DFT results

Formula  Space group  Case  Functional  Remark  Result
amorphous Ga-Zn oxide (Ga:Zn = 1:5)  -  Ga atom (neighbours O at 1.81, 1.83, 1.88 and 1.92 Å; nearest metal Zn at 3.16 Å; 4.95 Å from the defect) at an O vacancy (charge +1; the missing O was bonded to 1 Ga and 3 Zn; nearest metals Zn at 1.4 Å, Zn at 2.1 Å, Zn at 2.2 Å, Ga at 2.3 Å and Zn at 3.4 Å)  r²SCAN  a learned potential made the glass; this form is never the stable one in HSE06  net s spin on the atom (in its PAW sphere) 0.002 electrons; net p spin on the atom (in its PAW sphere) 0.003 electrons; net d spin on the atom (in its PAW sphere) 0.001 electrons
reaction CH3CH(CH3)NCH(O)CHNCH(CH3)CH3* → iPr-dad* + O* on Ni(111)  -  iPr-dad: 1,4-diisopropyl-1,4-diazabutadiene  r2SCAN+rVV10//rev-vdW-DF2  not checked against measurements  reaction energy (each species adsorbed separately) -1.01 eV
gaseous Ge(NMe2)3⁺  -  singlet, cation of: tris(dimethylamido)germanium  ωB97X-D3(BJ)  -  zero-point energy 6.834 eV
Si–H bond cleavage in Si(OH)F2-H by F⁻ in aqueous solution  -  3 added explicit waters, c(etchant) = 1 mol/L, along the associative path  DLPNO-CCSD(T)/CBS//B3LYP-D4 plus ωB97M-V/SMD solvation  this method missed its lab check  Gibbs energy of the reactant complex relative to the separated reactants (25 °C) 18.6 kJ/mol; Gibbs energy of the intermediate relative to the separated reactants (adduct, 25 °C) -10.2 kJ/mol; Gibbs energy of the second transition state relative to the separated reactants (Si-O forms, Si-H breaks and 3 H transfers, 25 °C) 100.8 kJ/mol; Gibbs energy of the product complex relative to the separated reactants (25 °C) -101.4 kJ/mol
the gas-phase reaction LaCp3 → LaCp2 + Cp  -  -  a collision-limit estimate on PBE0-D3(BJ)  not checked against measurements  log10 of an upper bound on the high-pressure rate constant in s⁻¹ (200 °C) -24.4; log10 of an upper bound on the high-pressure rate constant in s⁻¹ (300 °C) -16.6; log10 of an upper bound on the high-pressure rate constant in s⁻¹ (400 °C) -11.1
La1 Ni1 Sb1  P6_3/mmc  cell and coordinates from the r²SCAN meta-GGA  LAK + Boltzmann transport with a constant mean free path  not checked against measurements  transverse orbital magnetoresistance Δρ/ρ (averaged over three axes, with field times mean free path at 100 T nm) 1.4 %; transverse orbital magnetoresistance Δρ/ρ (averaged over three axes, with field times mean free path at 1000 T nm) 49 %; longitudinal orbital magnetoresistance Δρ/ρ (averaged over three axes, with field times mean free path at 100 T nm) 0.053 %; longitudinal orbital magnetoresistance Δρ/ρ (averaged over three axes, with field times mean free path at 1000 T nm) 0.94 %
a-In-Zn-O (cation ratio In:Zn = 1:3)  -  O atom (bonded to 1 In and 4 Zn; 3.32 Å from the defect) at an O vacancy holding one H (charge +1; as H on metal; the missing O was bonded to 1 In and 3 Zn; nearest metals Zn at 1.9 Å, Zn at 2.0 Å, In at 2.3 Å, Zn at 2.4 Å and Zn at 3.1 Å)  LAK on r2SCAN geometries  such values missed their lab check; a learned potential made the glass  quadrupole coupling C_Q of ¹⁷O 2.32 MHz
melt-quenched amorphous InGaZnO4 (quench rate 3 K/ps)  -  O atom (bonded to 3 In and 1 Ga; 2.95 Å from the defect) at an O vacancy holding one H (charge -1; as H on metal; the missing O was bonded to 2 Ga and 2 Zn; nearest metals Zn at 1.3 Å, Zn at 1.6 Å, Ga at 2.3 Å, In at 2.8 Å and Ga at 3.2 Å)  HSE06 on r2SCAN geometries  such values missed their lab check; a learned potential made the glass; it may ionize in a larger cell; metals trap two of the electrons, and in HSE06 such forms are almost never as stable as charge +1  quadrupole coupling C_Q of ¹⁷O -2.62 MHz
4H-SiC(11-20), otherwise H-terminated  -  reaction SiH2Cl2(g) → SiH2Cl* + Cl* (dissociative adsorption; SiH2Cl goes to the C atom and Cl to the Si atom) at two bonded surface atoms (bare Si and bare C), 1.07 nm² supercell  r2SCAN+rVV10  -  length of the new Si-C bond in the product 1.93 Å; length of the new Cl-Si bond in the product 2.09 Å
dissociative electron attachment to gas-phase SCl3 yielding SCl2⁻ + Cl  -  -  PBE0-D3(BJ)//ωB97X-D3(BJ)  not checked against measurements  thermochemical threshold energy at 0 K -1.15 eV
gas-phase reaction GaH2Cl → GaH + HCl  -  -  transition-state theory on ωB97M(2)//PBE0-D3(BJ)  not checked against measurements  log10 of the high-pressure rate constant in s⁻¹ (200 °C) -12.2; log10 of the high-pressure rate constant in s⁻¹ (300 °C) -7.6; log10 of the high-pressure rate constant in s⁻¹ (400 °C) -4.4
GaN(10-10) with all top-layer Ga and N atoms singly terminated by NH2 and H, respectively  -  etch step *Ga + *NH2 + HBr(g) → *Ga-Br + NH3(g) (HBr turning NH2 into NH3), cell area 0.99 nm²  r2SCAN+rVV10  -  highest occupied level of the slab (before the step, relative to vacuum) -5.09 eV; lowest unoccupied level of the slab (before the step, relative to vacuum) -2.53 eV; highest occupied level of the slab (after the step, with any gaseous product gone, relative to vacuum) -5.53 eV; lowest unoccupied level of the slab (after the step, with any gaseous product gone, relative to vacuum) -2.95 eV
elementary step cyclo[C(CHCH)CHCHCHCHCH]* + O* -> cyclo[C(CHCH)CCHCHCHCH]* + OH* on the Mo(321) surface  -  -  rev-vdW-DF2  this method missed its lab check; the barrier may be too low, as DFT didn't follow the whole path; a lower minimum lies just before the saddle  activation barrier from the separately adsorbed reactants 1.40 eV
β-phase Si3N4 (0001) surface with areal densities of 6.0 NH2/nm² and 6.0 NH/nm²  -  band of the antisymmetric N-H stretch of NH2 bonded to Si (2 modes per cell) at the reacting site after the step N-H* + Hf(NEtMe)4 → N-Hf(NEtMe)3* + HNEtMe, 1.5 nm² surface cell  r2SCAN+rVV10  the product may have lower forms  mean length of the stretching bonds 1.012 Å; Cartesian force constant between the bond's two atoms (along the bond) 41.5 eV/Å²
bilayer of α-In2Se3-type In2S3 (fourfold side down) on α-In2Se3-type In2S3 (fourfold side up) in AcBbA CbBaC stacking  -  atomic planes listed from the bottom, A/B/C for anions and a/b/c for cations  optB86b-vdW  not checked against measurements; a layer's own planes slip at some shifts, so it may keep its form only by symmetry; sensitive to the choice of valence shells  energy relative to AcBbA BaAcB stacking -2.43 meV per unit cell; interlayer spacing between the facing atomic planes 2.917 Å
OH-terminated amorphous Al2O3 (7.2 OH nm⁻²)  -  S atom (bonded to O and Al of the surface; accepting an H bond from O) of reacted atomic S (turned into HOS (with OH from the slab, on Al)), surface coverage 0.90 nm⁻²  r2SCAN on r2SCAN+rVV10 geometries  one small patch, and a learned potential made the glass; the surface is metastable, as it has a lower form; other products may be lower  Bader charge of S (ground state) -0.26 e
N at the coincidence interface of Ru(0001) with β-Si3N4(0001)  -  one solute atom per 1.58 nm², matched at 25:3 surface cells, rotated by 30°, Si3N4 strained by 2.6% and 2.6%  r²SCAN  not checked against measurements; an idealized interface, with no sites tried inside the Si3N4; may not be fully relaxed  free-surface segregation energy from an interstitial site in bulk Ru (negative if bound) (solute on the Ru fracture surface) -3.12 eV
single interstitial Ru atom in a-InGaZnO4  -  charge +4, Fermi level at the gap centre, ⟨lowest-energy site⟩ averaged over the simulation cells  r²SCAN  not checked against measurements; a learned potential made the glass  solution energy (against bulk Ru) -0.74 eV; solution energy (against a free Ru atom) -7.02 eV
electron attachment to an isolated SbCl2(SH) molecule with dissociation into neutral SbCl2 and the SH⁻ anion  -  -  ωB97M-V//ωB97X-D3(BJ)  not checked against measurements  thermochemical threshold energy at 0 K 0.29 eV
cyclo[CH2CH2CH2CH2CH] adsorbed on Si-terminated C49-TiSi2(021) (axes a < c < b)  -  -  rev-vdW-DF2  -  net Bader charge on the adsorbate -0.66 e; work function change on adsorption (one adsorbate per 1.36 nm²) -0.43 eV; highest harmonic wavenumber of the adsorbate 3008 cm-1
α-cristobalite SiO2(101) with a single-silanol density of 4.9 nm⁻²  -  band of the twist of CH2 bonded to C and Si (mixed with the rock of CH3 bonded to C; the lower in wavenumber of 2 such; one mode per cell) at the reacting site after the step O-H* + Si(nPr)Cl3 → O-Si(nPr)Cl2* + HCl, 1.6 nm² surface cell  rev-vdW-DF2  not checked against measurements; the product may have lower forms  infrared intensity (per cell, field normal to the surface) 1.1 km/mol
TiCu2P  I41/amd  r2SCAN structure  r2SCAN + Boltzmann transport with a constant mean free path  this method missed its lab check; the mean Hall coefficient's sign depends on the scattering that is assumed; the bands' parts of the mean Hall coefficient nearly cancel, so unequal scattering could change even its sign  ordinary weak-field Hall coefficient at 295 K (negative if electron-like) (field along a) 0.197 ×10⁻¹⁰ m³/C; ordinary weak-field Hall coefficient at 295 K (negative if electron-like) (field along c) -3.66 ×10⁻¹⁰ m³/C; ordinary weak-field Hall coefficient at 295 K (negative if electron-like) (averaged over directions) -1.09 ×10⁻¹⁰ m³/C
gas-phase reaction SnFCl3 → SnCl3 + F  -  -  CCSD(T)//PBE0-D3(BJ)  -  bond dissociation enthalpy at 298 K 452.5 kJ/mol
substitutional S on the Ir site at the Σ3 (112)[1-10] symmetric tilt grain boundary of CsCl-type IrAl  -  one solute per 0.88 nm² of boundary area  r²SCAN  not checked against measurements  Rice-Wang change in the work of separation per solute atom (negative if embrittling) (solute at its most stable site on either fracture surface) -3.69 eV; change in the work of separation per area (solute at its most stable site on either fracture surface) -0.67 J/m²; free-surface segregation energy from a substitutional site in bulk IrAl (negative if bound) (solute at its most stable site on either fracture surface) -5.09 eV